First-principles data

Task: estimate the r2SCAN meta-GGA result for Ni24Ir5 [I-43m].
Answer: volume magnetization μ$_{0M}$ 0.83 T and spin polarisation at the Fermi level -66 %

Q: What does r2SCAN meta-GGA give for La2Co9Al [Cmmm]?
A: The volume magnetization μ$_{0M}$ is 0.87 T and the spin polarisation at the Fermi level is -46 %.

Q: What does r2SCAN+rVV10 give for Pu$_{2}$Br$_{8}$F [C2/m]?
A: The volume magnetization μ$_{0M}$ is 0.21 T and the spin polarisation at the Fermi level is 100 %.

Task: estimate the r2SCAN meta-GGA result for GdNi5 [P6/mmm].
Answer: volume magnetization μ$_{0M}$ 0.76 T and spin polarisation at the Fermi level 56 %
As measured, GdNi5 (P6/mmm) has a saturation moment per atom of 1.13 μB (CaCu5 type, saturation moment per rare earth ion, Ni non-magnetic).